When Y3IrAu2Zn3 [P-62m] is calculated with DFT (r2SCAN), the density of states at the Fermi level is 0.78 per eV per atom. When TiV2C [Cmcm] is calculated with DFT (r2SCAN), the average Bader volume of Ti is 10.4 Å^3, the average Bader volume of V is 12.0 Å^3 and the average Bader volume of C is 11.5 Å^3. We ran r2SCAN+rVV10 shifted to the HSE06 gap on vendidaite (Al₂(SO₄)(OH)₃Cl·6H₂O) and found that its refractive index n (λ → ∞) is 1.53, its clamped-ion dielectric permittivity ε(∞) is 2.34, its refractive index n (λ = 589 nm) is 1.54, its long-wavelength Δn is 0.008, its birefringence at a wavelength of 589 nm is 0.008 and its Abbe's number is 80. When trigonal CaTiWO₆ [P-31c] is calculated with DFT (r2SCAN), the Ti 3d PDOS per atom integrated over occupied states is 1.9, the centre of gravity of the occupied Ti 3d states with respect to the top of the valence band is -2.90 eV, the W 5d PDOS per atom integrated over occupied states is 3.0, the centre of gravity of the occupied W 5d states with respect to the top of the valence band is -4.08 eV, the O 2p PDOS per atom integrated over occupied states is 4.9 and the centre of gravity of the occupied O 2p states with respect to the top of the valence band is -1.98 eV. When monoclinic NaLi₂Nb₃N₆ [C2/m] is calculated with DFT (r2SCAN), the minimum Nb–N interatomic distance is 2.03 angstrom, the minimum Li–N interatomic distance is 2.31 angstrom and the minimum Na–N interatomic distance is 2.38 angstrom. We ran hybrid DFT (HSE06) on tetragonal K₂CoH₅ [P4/mmm] and found that its theoretical smallest valence-to-conduction band separation at the same k-point is 3.26 eV and its theoretical SOC-corrected band gap is 3.20 eV. When cubic Fe₂CoSn [F-43m] is calculated with DFT (r2SCAN), the volume per atom is 13.3 A^3/atom. We ran DFT (r2SCAN) on hexagonal YIr₂Al₃ [P6/mmm] and found that its energy width ΔE of the hyperbolic window is 0.00 eV and its average interband dielectric loss factor ε″ over the 800–2500 nm band is 28.